Calculated properties

AsSbSiZn (C2), 3:3 superlattice | r2SCAN | hole mass (harmonic mean over directions): 0.245 m_e
Ga₄S₂SeTe (P3m1), 1:1 superlattice | GLLB-SC | hole mass (harmonic mean over directions): 0.273 m_e
cubic BAs (F-43m) | GFN1-xTB (tight binding) | hole mass (harmonic mean over directions): 0.201 m_e
TiGeO4 (P21), 4 + 4 superlattice | PBEsol (remark: doubtful) | hole mass (harmonic mean over directions): 3.379 m_e